Computed values

compound & symmetry & case & functional & result \\
\hline
thallium lead iodide & Cmcm & mobile holes (h⁺) & r2SCAN + SOC & Seebeck coefficient at 300 K (doping 1e+18 per cm³) 524 μV/K; Seebeck coefficient at 300 K (doping 1e+19 per cm³) 334 μV/K; Seebeck coefficient at 300 K (doping 1e+20 per cm³) 176 μV/K; Seebeck coefficient at 300 K (doping 1e+21 per cm³) 51 μV/K \\
SrZn$_2$As$_2$ & P$\bar{3}$m1 & - & r2SCAN & electronic permittivity 10.8; ionic permittivity 7.45; refractive index 3.28; birefringence 0.185; reflectance below the gap 0.284; electronic polarisability 20.4 Å³ per formula unit \\
Ta$_2$V$_3$Si & P6$_3$/mmc & - & PBEsol + SOC & highest phonon energy 54 meV \\
Li8TaNb7O24 & R3 & holes & r2SCAN + SOC & Seebeck coefficient at 600 K (doping 1e+18 per cm³) 859 μV/K; Seebeck coefficient at 600 K (doping 1e+19 per cm³) 661 μV/K; Seebeck coefficient at 600 K (doping 1e+20 per cm³) 463 μV/K; Seebeck coefficient at 600 K (doping 1e+21 per cm³) 272 μV/K \\